{"compound": "4H-SiC", "system": "Zn(Si), 4H polytype, hexagonal (h) Si site, charge -2, no free-carrier scattering, 1e20 defects/cm³, 300 K, relaxation-time approximation", "method": "HSE06 (partly with r²SCAN force constants) + T-matrix and Boltzmann transport", "remark": "the same calculation in r2SCAN missed its lab check on dopants that give free carriers; the defect's scattering is probably a little low; from a small supercell, whose images affect the defect strongly", "phonon frequency at 50% thermal conductivity accumulation [THz]": 2.6, "phonon MFP at 50% thermal conductivity accumulation [nm]": 1900}